| crystal | symmetry | system | method | avg. 1NN radial relaxation around the defect (+ outward, − inward) [angstrom] | max. displacement of host atoms [angstrom] |
|---|---|---|---|---|---|
| rhombohedral Mg3GaAlO6 (magnesium gallium aluminum oxide) | R3m | neutral Ga monovacancy, supercell of 44 atoms | DFT-r2SCAN | 0.109 | 0.365 |